Computed values

crystal & symmetry & system & functional & remark & result \\
\hline
ScZr$_{8}$ & I4/mmm & (0 0 1) facet, thickness t = 8.8 Å & r²SCAN & - & surface energy 1.48 J/m² \\
LiEuH3 & Pm-3m & - & PBEsol & - & density of states within about 0.4 eV of the Fermi level 1.096 states/eV per atom; spin polarisation near the Fermi level 99.54 %; largest spin moment on one atom 6.744 μB \\
ordered Ga$_{0.25}$Al$_{0.75}$P$_{0.25}$Sb$_{0.75}$ & R3m & - & r2SCAN+rVV10 & - & energy of formation -0.25 eV per atom \\
Ba3Be3AsP2H3 & R3 & - & HSE06 & - & theoretical band gap 2.12 eV \\
NbSnS$_{4}$ & C2/m & two-dimensional crystal, layer count 2 & rev-vdW-DF2 & - & density of states within about 0.2 eV of the Fermi level 0.443 states/eV per atom \\
NiF2 & Cmmm & Al substituting for Ni, 1 in 8 & r²SCAN & doubtful: the moment doesn't fit the electron count, so bands are partly filled on this k-mesh & net spin moment of the cell 1.766 μB; largest spin moment on one atom 1.730 μB \\
orthorhombic perovskite lanthanum gallate & - & C dopant on an O site (site 1 of 2), on 1 of 24 sublattice sites & PBEsol+D3(BJ) & - & net spin moment of the cell 2 μB; largest spin moment on one atom 1.444 μB \\
AgP$_{3}$O$_{8}$ & C2/m & - & HSE06 & - & shortest distance between two atoms 1.473 Å \\
BaAg$_{2}$Al$_{2}$ & P4/nmm & neutral Al on the Ag site (5-fold site), 30-atom host supercell, chemical potentials taken from the elemental phases & MACE-MPA-0 (machine-learned potential) & - & defect formation energy -0.11 eV \\
MgHfCuZn & F-43m & (110) surface, 9.0 Å film & HSE06 & - & work function 4.21 eV \\
UNI & P4/nmm & sheet, 1 layer & MACE-MPA-0 (machine-learned potential) & doubtful: it includes the strain energy of another functional's geometry & energy of formation -1.40 eV per atom \\
CrMoFe & Cmmm & - & r²SCAN & doubtful & net moment 0.62 μB per atom \\
Ti$_{5}$Rh$_{4}$Pt & P4/mmm & - & r2SCAN+SOC & - & theoretical band gap 0.00 eV \\
Mg$_{2}$Ir$_{2}$Al & Immm & (0 1 0) facet, thickness t = 8.3 Å & PET-MAD-S 1.6 (machine-learned potential) & - & surface energy 2.28 J/m² \\
TiS3 & P21/m & Co substituting for Ti, 1 in 8 & r²SCAN & - & net spin moment of the cell 1 μB; largest spin moment on one atom 1.187 μB \\
CoCrAs$_{2}$ & Pmn2$_{1}$ & - & rMS-RPBEl & - & density of states within about 0.4 eV of the Fermi level 0.409 states/eV per atom; spin polarisation near the Fermi level 37.54 %; largest spin moment on one atom 2.685 μB \\